Calculated properties

At the r2SCAN level, tetragonal CaHgTi₂O₆ (P4₂2₁2) shows a net magnetization of 0.00 μ_B/atom.
At the r2SCAN level, GaAl3O6 (R3) shows a net magnetization of 0.00 μ_B/atom.
According to r2SCAN+rVV10, rhombohedral Si₂S₃ (R3̄) has a net magnetization of 0.00 μ_B/atom.
At the r2SCAN level, Ni3Ge2 (Pnma) shows a net magnetization of 0.00 μ_B/atom.
At the revTPSS level, rhombohedral Zr₂Ru₃SbAs (R3m) shows a net magnetization of 0.00 μ_B/atom.
According to r2SCAN+rVV10, rhombohedral KRhTe₂ (R3̄m) has a net magnetization of 0.00 μ_B/atom.
According to r2SCAN, cubic Zr₈ON₇ (Fm3̄m) has a net magnetization of 0.00 μ_B/atom.
At the r2SCAN level, monoclinic ScAsS (C2/m) shows a net magnetization of 0.00 μ_B/atom.
According to r2SCAN+rVV10, CsGaTe2 (C2/m) has a net magnetization of 0.00 μ_B/atom.
At the r2SCAN level, tetragonal Fe₄AlSi₃ (P4/mmm) shows a net magnetization of 0.00 μ_B/atom.
According to r2SCAN, rhombohedral CsBrO₃ (cesium bromate) (R3m) has a net magnetization of 0.00 μ_B/atom.
According to r2SCANh, NdNOF4 (P21/m) (remark: 4f moments left out) has a net magnetization of 0.00 μ_B/atom.